Computed values

tetragonal AuPd9Mg2 (space group P4/mmm); DFT-r2SCAN; mean Bader charge on magnesium atoms 1.62 e; mean Bader charge on palladium atoms -0.34 e; mean Bader charge on gold atoms -0.15 e
trigonal VCeI6 (space group P-31m); r²SCAN+U+rVV10; mean Bader charge on cerium atoms 1.82 e; mean Bader charge on vanadium atoms 1.25 e; mean Bader charge on iodine atoms -0.51 e
Au5In2 (space group C2/m); DFT-r2SCAN; mean Bader charge on gold atoms -0.34 e; mean Bader charge on indium atoms 0.86 e
monoclinic FeLa2TlO6 (space group P21/c); r²SCAN+U; mean Bader charge on thallium atoms 1.54 e; mean Bader charge on lanthanum atoms 2.16 e; mean Bader charge on iron atoms 1.91 e; mean Bader charge on oxygen atoms -1.29 e
triclinic Pb3FeF9·H2O (space group P-1); r²SCAN+U; mean Bader charge on lead atoms 1.63 e; mean Bader charge on iron atoms 2.13 e; mean Bader charge on oxygen atoms -1.24 e; mean Bader charge on hydrogen atoms 0.64 e; mean Bader charge on fluorine atoms -0.78 e
rhombohedral ZnAg2Ba (space group R3m); DFT-r2SCAN; mean Bader charge on barium atoms 1.23 e; mean Bader charge on silver atoms -0.53 e; mean Bader charge on zinc atoms -0.16 e
monoclinic Ga4MnZnSe8 (space group C2); r²SCAN+rVV10; mean Bader charge on zinc atoms 0.81 e; mean Bader charge on manganese atoms 1.12 e; mean Bader charge on gallium atoms 1.07 e; mean Bader charge on selenium atoms -0.78 e
orthorhombic Ni2TaHf3 (space group Fmm2); DFT-r2SCAN; mean Bader charge on hafnium atoms 1.00 e; mean Bader charge on tantalum atoms -0.17 e; mean Bader charge on nickel atoms -1.41 e